Calculated properties

| Compound | Case | Method | Remark | Result |
|---|---|---|---|---|
| bare α-quartz SiO2(0001), closed by siloxane bridges | reaction ZrCp(NMe2)3 → Zr(C5H5)(NMe2)2* + NMe2* (dissociative adsorption), 1.44 nm² cell | RPBE//r2SCAN+rVV10 | r2SCAN+rVV10 missed its lab check on barriers; another bond may react more easily; may be largely strain; the saddle may be that of another motion | reverse barrier (largest rise from a minimum to a saddle) 0.12 eV |
| amorphous Si3N4 with 4.3 NH2 and 4.3 NH per nm² | etch step (*N)2(*NH)Si(NH2) + HF(g) → (*N)(*NH)SiF(NH2) + *NH (HF breaking the Si-N back bond (to *N), with a neighbouring group of the surface as the proton's relay), at the Si that starts bonded to N at 1.71, N at 1.71, N at 1.81 and N at 1.85 Å, whose 1.85 Å bond breaks, 1.16 nm² cell | RPBE//r2SCAN+rVV10 | r2SCAN+rVV10 missed its lab check on barriers; a higher saddle may lie on the way; its edge-sharing tetrahedra may be unusually reactive; one patch of a glass that a learned potential made; one site of one small amorphous model; the saddle covers only a later part of the step; the saddle covers only part of the step; the surface is metastable, as it has a lower form | reverse barrier 2.20 eV |
| bare Si(100), with buckled dimers (p(2×2)) | reaction HfCp(NMe2)3 → Hf(C5H5)(NMe2)2* + NMe2* (dissociative adsorption), in-plane supercell area 1.18 nm² | r2SCAN+rVV10 | this method missed its lab check on barriers; a barrierless path may exist; a higher saddle may lie on the way; a lower path may exist; the saddle covers only a later part of the step; the saddle covers only part of the step | reverse barrier 0.62 eV |